Calculated properties

DFT (LDA) run on Cd3 Hg1 S6 Zn2 [#156], phosphorus dopant on a sulfur site (P_S) (site 5 of 6), on 1 of 18 sublattice sites (remark: doubtful: it includes the strain energy of another functional's geometry) finished: substitution energy = 2.05 eV
DFT-r2SCAN run on Li2 Nb2 S1 Se3 [#156], tungsten dopant on a niobium site (W_Nb) (next to 3 S and 3 Se), on 1 of 8 sublattice sites finished: substitution energy = 3.09 eV